DFT results

HISS predicts that a vacancy of Ge in diamond-cubic Ge [Fd-3m] (net spin 2 μB at charge -2 and 1 μB at charge -3) (remark: the spin is unsure; from an extrapolated curve; such barriers missed their lab check, and real ones can be far lower) has a ΔEb for electron capture, q = -2 (classical, from potential energy curves along the configuration coordinate) of 0.04 eV.

PBE0-D3(BJ)/SMD//B3LYP-D4 gives Si-N bond breaking by HF(aq) in a cluster model of polysilazane or H-rich silicon nitride (SiH3-NHSiH3) (3 additional explicit H₂O, etchant at 1 mol L⁻¹, associative reaction path) (remark: this method missed its lab check) a ΔG of the reactant complex vs. separated reactants (25 °C) of 26.5 kJ mol⁻¹, a free energy of the Si–F bond-forming transition state TS1 relative to the isolated reactants at 25 °C of 59.4 kJ mol⁻¹, a free energy of the adduct intermediate relative to the isolated reactants at 25 °C of -14.2 kJ mol⁻¹, a ΔG of TS2 vs. separated reactants (Si–N cleavage, 25 °C) of 1.9 kJ mol⁻¹ and a Gibbs free energy of the product complex relative to the separated reactants at 25 °C of -11.6 kJ mol⁻¹.

harmonic transition-state theory on RPBE//rev-vdW-DF2 gives the reaction MoO(acac)2* → Mo(acac)2* + O* on Mo(110) (acac: acetylacetonate) a log10 of the rate constant of the forward reaction in s⁻¹ at 200 °C of 4.5, a log10 of the rate constant of the forward reaction in s⁻¹ at 300 °C of 6.0, a log10 of the rate constant of the forward reaction in s⁻¹ at 400 °C of 7.1 and a base-10 logarithm of the per-site reverse rate constant in s⁻¹ at 300 °C and unit coverages of -1.1.

r2SCAN+rVV10 predicts that a Ru atom (in C8H10O2Ru; bonded to 6 C, and to Pt of the surface) of the adsorbed product of the step Ru(dmbd)(CO)3 → Ru(dmbd)(CO)2* + CO* (dmbd = 2,3-dimethylbutadiene) on bare Pt(111) (coverage 0.94 per nm²) (remark: the program warned about the relaxation's electronic state; the product may have lower forms) has a smallest bond length d(Ru–C) of 2.00 Å, a maximum bond distance r_max(Ru–C) of 2.26 Å, a Ru–Pt(surf) bond length of 2.59 Å and a height relative to the topmost heavy atom of the surface before adsorption of 2.2 Å.

PBEsol (partly with r2SCAN force constants) + T-matrix and Boltzmann transport gives a Zr(Al) center in 2H-AlN (q = +1, defect density 1×10²⁰ cm⁻³, without phonon-carrier scattering) (remark: the same calculation in r2SCAN missed its lab check on dopants that give free carriers; the defect's scattering is probably a little low) a phonon thermal conductivity normal to the c-axis at 300 K of 130 W/(m·K) and a phonon thermal conductivity parallel to the c-axis at T = 300 K of 127 W/(m·K).

RPBE//rev-vdW-DF2 predicts that the ring-opening step cyclo[C(CHC)CHCHCHCH]* -> CHCHC(CHC)CHCH* on the Ni(111) surface has an activation barrier relative to the adsorbed reactant of 1.11 eV.

LC-ωPBE-D3(BJ)/SMD//B3LYP-D4 gives Si-Si scission by F⁻(aq) (Si model cluster: SiHF2-SiH3) (3 additional explicit H₂O, etchant at 1 mol L⁻¹, associative reaction path) (remark: this method missed its lab check; the change with temperature is unreliable) a log10 of the Eyring rate constant per bond (s⁻¹) at 80 °C and 1 M etchant of -0.1.

PBEsol on HSE06 geometries predicts that a V(Ge) center in argutite (GeO2) (charge -3, spin 1/2, about C1 symmetry, nucleus: O with 3 Ge at 1.87 to 1.91 Å, 2.67 Å from the atom with the most spin) has a ¹⁷O hyperfine coupling (Axx + Ayy + Azz)/3 of 0.12 MHz, a ¹⁷O anisotropic HFCC A_aniso (A∥ = A_iso + 2A_aniso) of -4.38 MHz, a nuclear quadrupole coupling constant of ¹⁷O of 7.13 MHz and an atomic spin population (Voronoi partitioning) of 0.024 electrons.

optB86b-vdW gives a parallel bilayer of WSe2 in AbA BcB stacking (at -1% biaxial strain, sites lettered from the bottom, anions in capitals) (remark: not checked against measurements) an electrostatic potential difference (vacuum above minus vacuum below) of -46.6 mV, a rigid-layer shear (C) mode frequency of 14.4 1/cm, a rigid-layer breathing mode frequency of 24.9 1/cm, an energy separation of the two uppermost valence bands at the K point of 54 meV and a site-averaged interlayer electrostatic potential difference φ_upper − φ_lower of -44.5 mV.

r2SCAN+rVV10 gives tetrakis(dimethylamido)molybdenum adsorbed on a full inhibitor layer of aniline (bound by aniline → C6H6N* + ½ H2; 4.5 per nm²) on clean (100) surface of TiN (in-plane cell area 1.78 nm²) (remark: its electronic state is in doubt) a minimum distance between hydrogen atoms of the molecule and hydrogen atoms of the inhibitors of 2.08 Å, a vertical distance of the precursor's Mo above the undisturbed layer's highest heavy atom of 3.9 Å and a sum of the Bader net atomic charges over the adsorbed molecule of 0.30 e.

r²SCAN gives a Zn atom (bonded to 4 O; 2.59 Å from the defect) at interstitial H (charge -1; as a hydroxyl; nearest metals Ga at 2.4 Å, Zn at 2.5 Å, Zn at 2.5 Å, In at 2.5 Å and Zn at 2.6 Å) in amorphous In-Ga-Zn-O (In:Ga:Zn = 2:1:3) (remark: not checked against measurements; a learned potential made the glass; it may ionize in a larger cell; metals trap two of the electrons, and in HSE06 such forms are almost never as stable as charge +1; includes a lasting rearrangement of the glass; without the cell's charged background, about 0.2 eV higher per unit of positive charge; with the core hole its sign may differ) a ΔEB(Zn 1s, initial state) with respect to the pristine-film Zn average of 0.00 eV and an initial-state Zn 1s core-level binding energy shift relative to the same atom in the defect-free structure of 0.11 eV.

harmonic transition-state theory on RPBE//rev-vdW-DF2 gives the surface reaction cyclo[BBB](ads) → BBB(ads) on Ir(111) (remark: no saddle, as the path falls straight to the products; a reactant or product has no intact minimum) a base-10 logarithm of the reverse reaction rate constant in s⁻¹ at 300 °C of 3.4.